Computed values

Calculations on the (100) surface plane of In2GaN3 (space group No. 36) (t_film = 10.4 Å) with PBE yield a mean nearest-neighbour (NN) spacing of 2.026 Å, a slab thickness between the outermost nuclei of 8.545 Å and a shortest interatomic distance of 1.955 Å.
With LDA, we obtain for wurtzite aluminum arsenide (space group No. 186) a calculated widest band gap in the vicinity of the Fermi level of 1.622 eV and a calculated highest occupied to lowest unoccupied eigenvalue gap of 1.622 eV. As measured, AlAs (F-43m) has a band gap of 2.17 eV (300 K).
With HSE06@PBE, we obtain for an ultrathin sheet of epsilon-indium monoselenide (1L nanosheet) an ionization energy of 6.44 eV.
Calculations on the (0001) surface plane of alpha-gallium oxide (t_film = 9.1 Å) with PBE yield a surface energy γ of 0.90 J m⁻².
Calculations on the (100) surface of CaFeCoP2 (space group I-4m2) (3.8 Å film) with PBE (remark: doubtful) yield a surface energy γ of 1.58 J m⁻².
With MEAM (force field), we obtain for Cu3Ni (space group Pm-3m) a mean atomic volume of 11.6 Å^3/atom.
Calculations on a neutral Ta vacancy (site 2 of 2) in Ta2WMoSe8 (space group Pmm2) (24-atom cell) with LAK (remark: doubtful: the average over energy may be far from the value at the Fermi level itself, and can even change the other way) yield an average DOS within approximately ±0.4 eV of the Fermi level of 0.492 states/eV per atom.
Calculations on the (11-20) surface plane of GeSiCSn (space group No. 160) (t_film = 9.3 Å) with SevenNet-l3i5 (machine-learned potential) yield a surface energy γ of 0.88 J m⁻².
Calculations on S substituting for As (site 3 of 5) in Al8P3As5 (space group Cm) (1 in 10) with PBEsol0 yield a calculated widest band gap in the vicinity of the Fermi level of 1.871 eV and a calculated highest occupied to lowest unoccupied eigenvalue gap of 0.000 eV.
With PBEsol, we obtain for ordered MnSi0.5Ge0.5 (space group No. 4) a heat of formation of -0.35 eV/atom.
With PBE, we obtain for the (010) surface plane of ordered AlP0.5As0.5 (space group No. 8) (t_film = 6.0 Å) a calculated band-gap energy of 0.36 eV.
Calculations on Ga_Zn (site 1 of 3) in Cd3Zn3S5Te (space group No. 156) (sublattice concentration 1/9) with PET-MAD-S 1.6+D3(BJ) (machine-learned potential) yield a substitution energy E_sub of 1.13 eV.
Calculations on Mo_Nb (site 2 of 3) in ordered Ta0.5Nb0.5C (space group No. 1) (sublattice concentration 1/6) with revPBE (remark: doubtful: it includes the strain energy of another functional's geometry) yield a substitution energy E_sub of 1.44 eV.
With HSE06, we obtain for the (11-20) surface plane of Sr2NI (strontium nitride iodide) (space group No. 166) (t_film = 7.9 Å) a calculated direct gap Eg,dir of 1.657 eV.
Calculations on Bi_Ti in a sheet of TiSe2 (titanium diselenide) (8.33% Bi doping) with optB88-vdW yield an electron work function of 5.62 eV.
With r²SCAN, we obtain for the (11-20) surface plane of delafossite PdCoO2 (t_film = 8.4 Å) an average DOS within approximately ±0.2 eV of the Fermi level of 0.326 states/eV per atom.